Calculated properties

Crystal & Case & Theory & Remark & Result \\
\hline
L10 PdCd & - & DFT-r2SCAN & not checked against measurements & squared Drude plasma energy (along a) 39.9 eV²; squared Drude plasma energy (along c) 74.4 eV² \\
amorphous mixed oxide of indium, gallium and zinc in the atomic proportions 10:1:1 & In atom (bonded to 5 O; 3.63 Å from the defect) at an O vacancy (charge 0; the missing O was bonded to 3 In; nearest metals In at 1.8 Å, In at 2.3 Å, In at 2.3 Å, In at 3.1 Å and In at 3.6 Å) & DFT-r2SCAN & not checked against measurements; a learned potential made the glass; it may ionize in a larger cell; with the core hole its sign may differ & initial-state In 1s binding-energy shift (relative to its element's mean in the defect-free film) -0.14 eV; initial-state In 1s binding-energy shift (relative to the same atom without the defect) -0.16 eV \\
aqueous C3H8NO2S⁺ & singlet, protonated at amine N, carboxyl O and thiol S; ligand, in any protonation state: L-cysteinate & B3LYP-D4/C-PCM with no outer waters & - & O-H bond length of the most positive H 0.978 Å; zero-point energy 319.2 kJ/mol \\
the gas-phase dissociative ionization e⁻ + ReCl2 → ReCl⁺ + Cl + 2 e⁻ & - & PBE0-D3(BJ)//ωB97X-D3(BJ) & not checked against measurements & thermochemical threshold energy at 0 K 12.38 eV \\
sapphire (Al2O3) & Fe on the Al site (Fe(Al)), charge 0, spin 5/2, about C3 symmetry, nucleus: Al with 6 O at 1.85 to 1.98 Å, 3.47 Å from the atom with the most spin, mean of 3 alike & r²SCAN on HSE06 geometries & the sign means little, as η is near 1 & quadrupole coupling eQVzz/h of ²⁷Al 2.15 MHz \\
gas-phase reaction [HfMe4]2 → 2 HfMe4 & - & CCSD(T)//PBE0-D3(BJ) & not checked against measurements & dissociation enthalpy at 298 K 51.2 kJ/mol \\
amorphous Al2O3 capped with amorphous ZrO2 & O atom (bonded to 3 Al at 1.75 to 2.04 Å; 3.5 Å from the defect's centre; 3.3 Å into the amorphous Al2O3 from the interface) at interstitial H (charge -1; 2.0 Å into the amorphous Al2O3 from the interface) in a stack & HSE06 ΔSCF & atoms' shifts narrowly missed their lab check; one small model of the interface; includes a wider rearrangement of the stack; includes this model's interface dipole & core-level O 1s binding-energy shift (relative to the mean line inside the amorphous ZrO2 without the defect) 0.45 eV \\
amorphous In-Ga oxide (In:Ga = 2:1) & O atom (bonded to 1 In and 2 Ga; to 2 In and 2 Ga without the defect; 3.77 Å from the defect) at interstitial H (charge +1; as a hydroxyl; nearest metals In at 2.4 Å, In at 2.6 Å, In at 2.7 Å, In at 2.7 Å and Ga at 2.9 Å) & DFT-r2SCAN & not checked against measurements; a learned potential made the glass; without the cell's charged background, about 0.2 eV higher per unit of positive charge; with the core hole its sign may differ & initial-state O 1s binding-energy shift (relative to its element's mean in the defect-free film) -0.37 eV; initial-state O 1s binding-energy shift (relative to the same atom without the defect) 0.13 eV \\
gas-phase dissociative ionization e⁻ + VO(OiPr)2 → VO(OiPr)⁺ + OiPr + 2 e⁻ & - & B2GP-PLYP-D3(BJ)//ωB97X-D3(BJ) & not checked against measurements & thermochemical threshold energy at 0 K 11.83 eV \\
the reaction AlHBr* → AlBr* + H* on W(110) & - & r²SCAN+rVV10//rev-vdW-DF2 & this method puts whole depositions too far uphill & reaction energy (each species adsorbed separately) -0.22 eV \\
neutral Ir atom interacting with a neutral Pt atom in vacuum & lowest-energy electronic solution found, vs. two non-interacting atoms & scalar-relativistic LDA & not checked against measurements; lacks spin-orbit coupling, which matters here & interaction energy (1.8 Å apart) -0.144 eV; interaction energy (2 Å apart) -4.314 eV; interaction energy (2.2 Å apart) -5.300 eV \\
perovskite phase of BaSnO3 & (110) film at +2% biaxial strain, space group Ibam, pseudocubic axes a ≤ b & DFT (LDA) & the same calculation in r2SCAN+rVV10 missed its lab check; r2SCAN+rVV10 missed a lab check of how strain shifts anatase's soft mode & soft-mode frequency along a 111 cm-1; soft-mode frequency along b 111 cm-1; soft-mode frequency along c 127 cm-1 \\